Simulation summary

At the r2SCAN+rVV10 level, one H2 molecule in amorphous Nb2O5 network (closest guest–host pair H···O at 2.22 Å, in one cell's bottleneck, bounded by a ring of 5 Nb plus 5 O and centred 2.12 Å from the nearest atom of the glass without the guest) (remark: a learned potential made the glass) shows a length of the diffusive jump over the energy barrier of 7.4 Å, a greatest start-to-end displacement of an atom of the glass matrix in the activated hop of 0.1 Å, an activation energy for that single hop out of the shallower well (coarser computational settings) of 0.51 eV and an ETS − E(deeper site) for that single hop at coarser settings of 0.61 eV.